First-principles data

BLYP run on Mg48Si34O147H62 in Pm finished: formation energy per atom = -2.34 eV per atom; vs lab value: formation enthalpy -71425 kJ/mol, or -2.5439 eV/atom (antigorite, 298.15 K)